DFT results

At the r2SCAN+U level, CoGeTeO<sub>6</sub> in No. 163 shows a hole effective mass in the ab plane of 5.8 m_0 and a c-axis hole mass m<sub>h</sub>,c of 26 m_0.